According to LC-ωPBE, trigonal sodium chromium disulfide (P-3m1) has a magnetization M of 0.75 Bohr magnetons per atom.
According to DFT-PBEsol, α-nickel molybdate (remark: doubtful) has a hole effective mass mh* harmonically averaged over directions of 3.462 m_0.
According to DFT-PBEsol, tetragonal CdPdSr2 (P4/mmm) has a volume per atom of 27.7 Å³ per atom.
At the PET-MAD-S 1.6 (machine-learned potential) level, rhombohedral SnAg3F7 (R3m) shows a Hill shear modulus of 15.54 GPa, an E_Hill of 42.79 GPa, a stiffness matrix element C11 of 78.01 GPa, a stiffness matrix element C12 of 42.44 GPa, a stiffness matrix element C13 of 48.50 GPa and a stiffness matrix element C33 of 91.13 GPa.
At the DFT (LDA) level, monoclinic C2N4O4S3 (C2/c) (ε_biax = -2% in the (001) plane) shows a CBM effective mass of 3.04 m_0.
According to GFN1-xTB (tight binding), trigonal ZnPb4Se4Te (P3m1) (remark: without LO-TO splitting) has a highest Γ-point phonon frequency of 210 1/cm.
At the DFT-r2SCAN level, tetragonal RuBaPF (P4/nmm) shows an a-axis lattice constant of 4.082 Å, a cell length c of 9.362 Å, a crystallographic density Dx of 6.139 g cm⁻³, a mean nearest-neighbor separation of 2.471 Å, a minimum distance from F to its nearest neighbors of 2.608 Å and a longest F–neighbour distance in the first coordination sphere of 2.886 Å.
According to rVV10, rhombohedral carbon dioxide (R-3c) (pressure: 0.5 GPa) (remark: doubtful) has a hole effective mass mh* harmonically averaged over directions of 4.309 m_0.